With hybrid DFT (HSE06), we obtain for a silicon vacancy (V_Si) in the vicinity of the Si(001)-Si₂N₂O interface (5.0 Å into the Si from interface 2, at a site bonded to 4 Si) (remark: one site in one model; one charge is only metastable; a nearby site is lower; a lower state of another sort isn't counted; its rebonding leaves an atom further out short of a bond; not converged with the cell's size; this method missed its lab check; includes rebonding) a charge transition level above the Si VBM for +1 → 0, at the fixed geometry of the initial charge state of 0.72 eV, an E(q = 0, geometry of q = +1) − E(q = 0, relaxed geometry) of 0.77 eV and a configuration coordinate displacement ΔQ for the +1/0 transition of 13.5 amu^½ Å.

Calculations on an interstitial H atom near the interface of a Si₃N₄ layer on Si(111) (3.1 Å into the amorphous Si3N4 from interface 2, bonded to 2 Si at charge +1, bonded to 1 Si at charge -1) with hybrid DFT (HSE06) (remark: one site in one model; one charge is only metastable; includes a wider rearrangement of the stack; the H stays a proton, with its electrons on the stack's own atoms; not converged with the cell's size; this method missed its lab check; includes rebonding) yield a charge transition level above the Si VBM for 0 → +1, at the fixed geometry of the initial charge state of 0.50 eV, an E(q = +1, geometry of q = 0) − E(q = +1, relaxed geometry) of 1.24 eV and a configuration coordinate displacement ΔQ for the +1/0 transition of 11.9 amu^½ Å.